Task: estimate the rev-vdW-DF2 result for O substituting for Se (site 2 of 2) in 4Hb-TaSe2 (P63/mmc) (1 in 24).
Answer: DOS within ~0.4 eV of EF 0.550 states/eV per atom

Task: estimate the GGA-PBEsol result for a neutral Mg antisite on the Ta site in tetragonal Mg3TaIr4 (P4/mmm) (32-atom cell).
Answer: DOS within ~0.4 eV of EF 0.376 states/eV per atom

Task: estimate the HSE06+D3(BJ) result for N substituting for O (next to 2 Bi) in BaBi4O6Br2 (I4/mmm) (1 in 12).
Answer: DOS within ~0.4 eV of EF 0.090 states/eV per atom

Task: estimate the HSE result for rhombohedral Ti2VMoC4 (R3m).
Answer: DOS within ~0.4 eV of EF 0.341 states/eV per atom

Task: estimate the r²SCAN+SOC result for Ru-site Pd in tetragonal Nb4VRu (P4/mmm) (1 in 4).
Answer: DOS within ~0.4 eV of EF 0.945 states/eV per atom

Q: What does TM give for Hf-site W in hexagonal HfCo2Ga (P63/mmc) (12.5% W)?
A: The DOS within ~0.4 eV of EF is 1.064 states/eV per atom.

Q: What does r²SCAN-L give for Ge substituting for Ga in AuZn4Ga (P4/mmm) (1 in 4)?
A: The DOS within ~0.4 eV of EF is 0.248 states/eV per atom.

Q: What does HSE give for Ta2MoZn (P4/mmm)?
A: The DOS within ~0.4 eV of EF is 0.320 states/eV per atom.

Task: estimate the GGA-PBEsol result for a neutral missing O atom (4-fold site) in hexagonal RbAmCO5 (P63/mmc) (48-atom cell) (remark: doubtful).
Answer: DOS within ~0.4 eV of EF 0.494 states/eV per atom, spin polarization near the Fermi level 100 % and largest local magnetic moment (spin contribution) 4.526 μ_B

Task: estimate the r²SCAN result for a neutral missing Se atom in rhombohedral ScZrPSe (R3m) (52-atom cell).
Answer: DOS within ~0.4 eV of EF 0.369 states/eV per atom

Q: What does r²SCAN give for the (11-20) surface of ScTe (P63/mmc) (6.1 Å film)?
A: The DOS within ~0.4 eV of EF is 0.724 states/eV per atom.

Task: estimate the vdW-DF2 result for Cu-site Ag in tetragonal Au5CuBi (P4/mmm) (1 in 4).
Answer: DOS within ~0.4 eV of EF 0.347 states/eV per atom

Q: What does GGA-PBEsol give for Ru-site Pd (next to 8 Ru and 4 Ti) in tetragonal TiTaRu6 (P4/mmm) (1 in 24)?
A: The DOS within ~0.4 eV of EF is 1.125 states/eV per atom.

Task: estimate the r²SCAN+SOC result for C-site Si (site 2 of 2) in rhombohedral TiMoC2 (R3m) (3.85% Si).
Answer: DOS within ~0.4 eV of EF 0.103 states/eV per atom

Task: estimate the r²SCAN+SOC result for a neutral Ti antisite on the Ir site in tetragonal Ti2IrRh9 (P4/mmm) (48-atom cell).
Answer: DOS within ~0.4 eV of EF 0.804 states/eV per atom

Q: What does rev-vdW-DF2 give for neutral H at an interstitial site in trigonal BaAlP2O8 (P-3m1) (36-atom cell)?
A: The DOS within ~0.4 eV of EF is 0.421 states/eV per atom.

Q: What does HSEsol give for N-site O in tetragonal La2NiN2 (I4/mmm) (1 in 10) (remark: doubtful: the average over energy may be far from the value at the Fermi level itself, and can even change the other way)?
A: The DOS within ~0.4 eV of EF is 0.119 states/eV per atom.

Task: estimate the HISS result for a neutral missing Sc atom (next to 1 Cu, 4 Ir, 3 Mg and 6 Sc) in rhombohedral MgSc4Ir2Cu (R-3m) (32-atom cell).
Answer: DOS within ~0.4 eV of EF 0.503 states/eV per atom

Q: What does HSE give for hexagonal Ti7Nb3Ga3Sb3 (P-62m)?
A: The DOS within ~0.4 eV of EF is 0.585 states/eV per atom.

Task: estimate the HLE17 result for Pt-site Li in hexagonal Pt2B (P63/mmc) (1 in 16).
Answer: DOS within ~0.4 eV of EF 0.347 states/eV per atom

Q: What does TM give for a neutral missing Cu atom in tetragonal AuAgCu2 (P4/mmm) (32-atom cell)?
A: The DOS within ~0.4 eV of EF is 0.284 states/eV per atom.

Q: What does GGA-PBEsol give for Hf substituting for Ta in TaNbW6 (P4/mmm) (1 in 4)?
A: The DOS within ~0.4 eV of EF is 0.432 states/eV per atom.

Q: What does GGA-PBEsol give for Al2PAs (R-3m)?
A: The DOS within ~0.4 eV of EF is 0.327 states/eV per atom.

Task: estimate the HSE result for tetragonal Ba2Ti2O5 (P4/mmm).
Answer: DOS within ~0.4 eV of EF 0.280 states/eV per atom

Q: What does r²SCAN give for Si-site Sb (next to 8 Mo and 2 P) in tetragonal Mo10Si5P (I422) (1 in 15)?
A: The DOS within ~0.4 eV of EF is 0.680 states/eV per atom.

Q: What does r²SCAN give for a neutral Ga vacancy in V3GaN (Cmcm) (30-atom cell)?
A: The DOS within ~0.4 eV of EF is 0.757 states/eV per atom.

Q: What does GGA-PBEsol give for Ni substituting for Pd (4-fold site) in Sc2IrPd3Si4 (C222) (1 in 9)?
A: The DOS within ~0.4 eV of EF is 0.445 states/eV per atom.

Task: estimate the r²SCAN result for Ga-site Li in Mo2GaC MAX phase (P63/mmc) (1 in 8).
Answer: DOS within ~0.4 eV of EF 0.517 states/eV per atom

Task: estimate the GGA-PBEsol result for orthorhombic SrMg4Zn (Pmma).
Answer: DOS within ~0.4 eV of EF 0.496 states/eV per atom

Q: What does HSE give for a neutral missing Co atom (next to 6 Ga and 3 Hf) in trigonal Hf3Co2Ga4 (P3) (27-atom cell)?
A: The DOS within ~0.4 eV of EF is 0.341 states/eV per atom.

Q: What does BEEF-vdW give for a neutral S vacancy (site 7 of 7) in TaW3S7Te (P3m1) (36-atom cell)?
A: The DOS within ~0.4 eV of EF is 0.165 states/eV per atom.

Q: What does r²SCAN+D3(BJ) give for B-site P in tetragonal Nb3Ru5B2 (P4/mbm) (1 in 8)?
A: The DOS within ~0.4 eV of EF is 0.405 states/eV per atom.